Within DFT-r2SCAN, an O atom in an interstitial position near the boundary between monoclinic ZrO₂(001) and amorphous SiO₂ (distance to interface 1 = 4.1 Å, in a-SiO₂, CN(Si) = 2 at q = 0, CN(Si) = 2 at q = -2) (remark: one site in one model; shallow levels aren't counted; includes a wider rearrangement of the stack; the defect moves or rebonds away from this site; its depth differs with its charge) is found to have a stable charge state with the Fermi level at the VBM of monoclinic ZrO₂ of 0.00 e and a most stable charge state with the Fermi level at the conduction-band minimum of monoclinic ZrO₂ of -2 e.